Computed values

When HgPbSnO2Cl2 (No. 8) is calculated with r²SCAN, the ρ is 6.791 g/cc, the mean nearest-neighbor separation is 2.395 angstrom, the cell parameter a is 11.90 angstrom, the lattice parameter b is 3.863 angstrom, the lattice parameter c is 8.154 angstrom and the conventional-cell β is 124.8 °. We ran r²SCAN on YPd6Al (P4/mmm) and found that its ρ is 9.872 g/cc, its mean nearest-neighbor separation is 2.736 angstrom, its cell parameter a is 4.043 angstrom, its lattice parameter c is 7.762 angstrom and its average distance from the Al site to its 12 nearest neighbors is 2.750 angstrom. We ran r²SCAN+D3(BJ) on SnHf2S2Se4 (No. 156) and found that its ρ is 6.438 g/cc, its mean nearest-neighbor separation is 2.625 angstrom, its cell parameter a is 3.728 angstrom, its lattice parameter c is 18.34 angstrom and its average distance from the Sn site to its 6 nearest neighbors is 2.637 angstrom. We ran r²SCAN on TlAgGeSe4 (No. 82) and found that its ρ is 6.134 g/cc, its mean nearest-neighbor separation is 2.466 angstrom, its cell parameter a is 5.810 angstrom, its lattice parameter c is 11.24 angstrom and its average distance from the Tl site to its 4 nearest neighbors is 2.702 angstrom.